DFT results

* substitutional C_N in an a-HfO2/a-SiO2 stack between TiN(001) electrodes with an O excess of 1.7 nm⁻², in the electrode's outer plane at interface 1 (with the amorphous HfO2), at a site bonded to 5 Ti, 8.6×10¹³ per cm²: r2SCAN meta-GGA (remark: one site in one model; not checked against measurements) E_form at the electrode E_F vs. graphite and molecular N2 2.23 eV
* Ge-substituted Al site in an a-Al2O3 stack with Mo(110) electrodes on both sides and 6.2 more O per square nanometre, 2.4 Å from the electrode surface plane at interface 1, coordinated by 5 O, 8.9×10¹³ cm⁻²: DFT (PBEsol) (remark: one site in one model; includes a wider rearrangement of the stack; not checked against measurements) formation energy at the electrode's Fermi level (against Ge and fcc Al) 3.28 eV
* C on O's site in a stack of amorphous HfO2 between TiN(001) electrodes, 8.3 Å from the electrode's outer plane at interface 1, in the amorphous HfO2, at a site bonded to 3 Hf, 8.6×10¹³ per cm²: HSE06 hybrid DFT (remark: one site in one model; includes a wider rearrangement of the stack; a lone defect's would differ; not checked against measurements) E_form at the electrode E_F vs. graphite and molecular O2 6.05 eV